DFT results

Within optB86b-vdW, a trilayer slab of one MoS₂ layer beneath two WS₂ layers with atomic planes in the sequence AbA CaC AbA (site letters run upward, cations lowercase and anions uppercase, layers constrained to equal in-plane lattice constants) (remark: not checked against measurements) is found to have a vdW gap d_vdW between layers 1 and 2 from the bottom (atomic plane to atomic plane) of 3.051 Å and a vdW gap d_vdW between layers 2 and 3 from the bottom (atomic plane to atomic plane) of 3.071 Å.